DFT results

1. bare cubic TaN(100), distorted, acetic acid adsorbed, 1.54 nm² cell: optB88-vdW//r2SCAN+rVV10 (remark: not checked against measurements; a structure isn't fully relaxed; its electronic state is in doubt; the ideal slab's distortion is peculiar to this cell) E_ads of the molecule (negative = bound) -1.62 eV
2. non-crystalline HfO₂ with 6.7 surface OH groups per square nanometer, H2O adsorbed on a full inhibitor layer of 2,2,6,6-tetramethyl-3,5-heptanedione (enol) (bound by Hthd + OH* → C11H19O2* + H2O; 1.7 per nm²), 1.19 nm² cell: ωB97M-V//r2SCAN+rVV10 (remark: r2SCAN+rVV10 missed its lab check on layers' densities and losses; one patch of a glass that a learned potential made) E_ads of the molecule (negative = bound) -1.16 eV
3. Mo(110)-(2×1)-O (0.5 ML, threefold hollow sites), MoO2Cl2 adsorbed on a full inhibitor layer of (dimethylamino)trimethylsilane (bound by SiMe3(NMe2) → SiC3H9* + C2H6N*; 1.1 per nm²), 1.82 nm² cell: rev-vdW-DF2//r2SCAN+rVV10 (remark: not checked against measurements; the inhibitors move aside, over an unknown barrier) E_ads of the molecule (negative = bound) -2.09 eV
4. clean Cu(111) surface, triethylaluminium adsorbed on a full inhibitor layer of butanethiol (bound by BuSH → C4H9S* + ½ H2; 6.1 per nm²), less one molecule per cell,, 1.48 nm² cell: optB88-vdW//r2SCAN+rVV10 (remark: not checked against measurements) E_ads of the molecule (negative = bound) -0.88 eV
5. clean TiN(100), TiBr4 adsorbed on a full inhibitor layer of butanethiol (bound by BuSH → C4H9S* + ½ H2; 5.6 per nm²), 1.78 nm² cell: rev-vdW-DF2//r2SCAN+rVV10 (remark: not checked against measurements; the reference layer relaxed to a lower form) E_ads of the molecule (negative = bound) -0.35 eV
6. OH-terminated disordered RuO₂ layer on Ru(0001) at 3.8 OH/nm², modelling native ruthenium oxide, tris(acetylacetonato)ruthenium adsorbed, 1.57 nm² cell: rev-vdW-DF2//r2SCAN+rVV10 (remark: not checked against measurements; its electronic state is in doubt; one patch of a glass that a learned potential made) E_ads of the molecule (negative = bound) -1.41 eV
7. wurtzite CoO(0001) with 5.7 bridging OH per nm² (a model of native cobalt oxide), bis(dimethylamino)dimethylsilane adsorbed, 1.40 nm² cell: HSE06-D3(BJ)//r2SCAN+rVV10 (remark: not checked against measurements; includes a rearrangement of the surface) E_ads of the molecule (negative = bound) -0.97 eV
8. amorphous SiO2 with 4.1 OH per nm², MoO2Cl2 adsorbed on a full inhibitor layer of (dimethylamino)dimethyl(3,3,3-trifluoropropyl)silane (bound by SiMe2(C2H4CF3)(NMe2) + H* → SiC5H10F3* + C2H7N; 2.1 per nm²), less one molecule per cell,, 1.45 nm² cell: optB88-vdW//r2SCAN+rVV10 (remark: not checked against measurements; one patch of a glass that a learned potential made; the slab has a lower form) E_ads of the molecule (negative = bound) -0.86 eV
9. a-WO₃ with 4.1 OH/nm² (W native oxide model), HfCl4 adsorbed on a full inhibitor layer of butylphosphonic acid (bound by BuPO3H2 + OH* → PC4H10O3* + H2O; 1.4 per nm²), less one molecule per cell,, 1.46 nm² cell: ωB97M-V//r2SCAN+rVV10 (remark: not checked against measurements; one patch of a glass that a learned potential made) E_ads of the molecule (negative = bound) -1.24 eV
10. clean Ru(0001) surface, H2 adsorbed on a full inhibitor layer of benzaldehyde (bound by benzaldehyde → C7H5O* + ½ H2; 2.5 per nm²), 1.57 nm² cell: r2SCAN+rVV10 (remark: this method missed its lab check on layers' densities and losses; includes a rearrangement of the surface) E_ads of the molecule (negative = bound) -0.15 eV
11. amorphous Ta₂O₅ at an OH density of 4.7 per nm² on which Ru(dmpd)2 has reacted with a surface O-H* to give O-Ru(dmpd)* and Hdmpd, H2 adsorbed, 1.27 nm² cell: rev-vdW-DF2//r2SCAN+rVV10 (remark: not checked against measurements; one patch of a glass that a learned potential made; the precursor's own reaction is doubtful; the reference surface relaxed to a lower form; the slab has a lower form) E_ads of the molecule (negative = bound) -0.35 eV
12. clean W(110) surface, MoO2Br2 adsorbed on a full inhibitor layer of aniline (bound by aniline → C6H6N* + ½ H2; 2.7 per nm²), 1.48 nm² cell: r2SCAN+rVV10 (remark: not checked against measurements) E_ads of the molecule (negative = bound) -2.02 eV
13. amorphous Al₂O₃ with no terminating surface groups, tricarbonyl(trimethylenemethane)ruthenium adsorbed on a full inhibitor layer of aniline (bound by aniline → C6H6N* + H*; 2.7 per nm²), less one molecule per cell,, 1.11 nm² cell: optB88-vdW//r2SCAN+rVV10 (remark: not checked against measurements; one patch of a glass that a learned potential made) E_ads of the molecule (negative = bound) -1.19 eV
14. β-Si3N4(0001) with 6.0 Cl and 6.0 NH per nm², tetrakis(ethylmethylamido)hafnium adsorbed, 1.50 nm² cell: ωB97M-V//r2SCAN+rVV10 (remark: not checked against measurements) E_ads of the molecule (negative = bound) -0.78 eV
15. bare Ir(111), Mo(CO)6 adsorbed, 1.02 nm² cell: rev-vdW-DF2//r2SCAN+rVV10 (remark: this method missed its lab check on desorption) E_ads of the molecule (negative = bound) -0.34 eV
16. m-ZrO₂(-111) hydroxylated with 4.5 bridging OH nm⁻², MoCl5 adsorbed on a full inhibitor layer of butanal (bound by butanal + H* → C4H9O*; 3.0 per nm²), less one molecule per cell,, 1.33 nm² cell: HSE06-D3(BJ)//r2SCAN+rVV10 (remark: not checked against measurements) E_ads of the molecule (negative = bound) -1.86 eV
17. amorphous TiO₂ at a coverage of 4.1 OH/nm² after conversion of one O-H* site to O-Mo(NMe₂)₃* by Mo(NMe₂)₄ with release of HNMe₂, H2 adsorbed, 1.46 nm² cell: r2SCAN+rVV10 (remark: not checked against measurements; one patch of a glass that a learned potential made; the precursor's own reaction is doubtful) E_ads of the molecule (negative = bound) -0.05 eV
18. hydroxylated h-La₂O₃(0001) with 10.0 OH nm⁻², tetrakis(dimethylamido)hafnium adsorbed, 1.20 nm² cell: r2SCAN+rVV10 (remark: not checked against measurements; includes a rearrangement of the surface; the slab has a lower form; the surface has many forms, and lower ones may exist) E_ads of the molecule (negative = bound) -2.03 eV
19. bare β-Mo2N(001), MoO2Cl2 adsorbed, 1.44 nm² cell: r2SCAN+rVV10 (remark: not checked against measurements; r2SCAN+rVV10's magnetism here may be an artefact; the slab has a lower form) E_ads of the molecule (negative = bound) -5.79 eV